DFT-r2SCAN run on NaLiZnS2 (P3m1) finished: formation energy = -1.3 eV per atom
r2SCAN+D3(BJ) run on AgIr2CuAl4 (P4mm) finished: formation energy = -0.6 eV per atom
DFT-r2SCAN run on ZnSr₃N₂O (#123) finished: formation energy = -1.4 eV per atom
DFT-r2SCAN run on AlSc₂YN₄ (#47) finished: formation energy = -1.8 eV per atom
DFT-PBEsol run on Au₅W (#65) finished: formation energy = 0.3 eV per atom
DFT-r2SCAN run on Sn₃Pt₄Ti₄Si (#38) finished: formation energy = -1.0 eV per atom
MACE-MPA-0 (machine-learned potential) run on HgCd₃MgO₅ (#1) finished: formation energy = -1.3 eV per atom
SevenNet-l3i5 (machine-learned potential) run on InNiAs (#129) finished: formation energy = -0.1 eV per atom
WC run on LiPS (#11) (remark: doubtful: it includes the strain energy of another functional's geometry) finished: formation energy = -0.7 eV per atom
vdW-DF2 run on Ga₂ZnZr (#123) finished: formation energy = -0.3 eV per atom
rev-vdW-DF2 run on NbTaZn₄N₆ (#8) finished: formation energy = -0.6 eV per atom
DFT-HSE06 run on Sn₂Mn (#123) (remark: not the ground state) finished: formation energy = 0.1 eV per atom [measured: Sn2Mn (tetragonal, I4/mcm): formation enthalpy = -27.4 kJ/mol, or -0.0947 eV/atom (298 K)]
RPA@r2SCAN run on Al₂Ta (#123) finished: formation energy = 0.0 eV per atom
DFT-PBEsol run on Al₂CuRh₃ (#123) finished: formation energy = -0.7 eV per atom
DFT-r2SCAN run on TiNbMn4 (F-43m) (remark: doubtful) finished: formation energy = 0.0 eV per atom
DFT-HSE06 run on BiNbLi₂O₆ (#148) finished: formation energy = -1.9 eV per atom
RPA@r2SCAN run on Na₂CsH₃ (#71) finished: formation energy = -0.3 eV per atom
BLYP run on Ir₂HfSc₂ (#164) finished: formation energy = -1.1 eV per atom
r2SCAN+SOC run on Zr₅Hf₃S₄ (#8) (remark: doubtful: it includes the strain energy of another functional's geometry) finished: formation energy = -1.2 eV per atom
vdW-DF-cx run on CaSr₃Sb₈ (#8) finished: formation energy = -0.8 eV per atom
DFT (LDA) run on Au₃RhHf₂ (#99) finished: formation energy = -0.7 eV per atom
OFR2 run on PbSn₆Si₃ (#160) (remark: doubtful: it includes the strain energy of another functional's geometry) finished: formation energy = 0.2 eV per atom
DFT-PBEsol run on AgCu₂Ru (#216) finished: formation energy = 0.5 eV per atom
DFT-r2SCAN run on Zn5SSe2Te2 (I4mm) finished: formation energy = -0.4 eV per atom